Simulation summary

When C absorbed interstitially beneath the Ni-terminated (100) surface of δ-phase Ni2Si (with b < a < c, C loading of 1.9 atoms/nm², energetically preferred site 2.15 to 4.3 Å deep) is calculated with rev-vdW-DF2, the height h of C above the top atoms of the bare surface is -4.54 Å, the shortest d(C–Si) is 1.84 Å, the shortest d(C–Ni) is 1.91 Å and the net charge on carbon (Bader partitioning) is -1.74 e.